First-principles data

## C₁₈H₁₈OSi (#4)
r2SCAN+rVV10 shifted to the HSE06 gap results
refractive index at long wavelengths: 1.82
electronic permittivity: 3.31
refractive index at 589 nm: 1.88
birefringence at long wavelengths: 0.209
birefringence at 589 nm: 0.248
Abbe number: 17

## Ba₂PoI₂ (#164)
r2SCAN shifted to the HSE06 gap with spin–orbit coupling results
refractive index at long wavelengths: 2.12
electronic permittivity: 4.51
refractive index at 589 nm: 2.27
birefringence at long wavelengths: 0.050
birefringence at 589 nm: 0.081
onset of direct absorption at 1 per μm: 2.94 eV

## RbFeF₃ (rubidium iron fluoride) (#65)
r2SCAN+U shifted to the HSE06 gap results
refractive index at long wavelengths: 1.53
electronic permittivity: 2.35
refractive index at 589 nm: 1.55
birefringence at long wavelengths: 0.013
birefringence at 589 nm: 0.013
Abbe number: 73

## Tl₄LaNp₃O₁₂ (thallium lanthanum neptunium oxide) (#229)
r2SCAN shifted to the HSE06 gap results
refractive index at long wavelengths: 2.25
electronic permittivity: 5.05
refractive index at 589 nm: 2.33
Abbe number: 15
onset of direct absorption at 1 per μm: 2.95 eV
calculated onset above band gap: 0.20 eV